Computed values

HSE06 run on c-boron monoarsenide, fluorine in an interstitial position, charge -1 finished: distance between F and its 4 nearest As neighbours = 2.12 Å, F–As bond-stretching force constant (4 nearest As neighbours) = 3.2 eV/Å², distance between F and its 6 nearest B neighbours = 2.44 Å, F–B bond-stretching force constant (6 nearest B neighbours) = 2.7 eV/Å²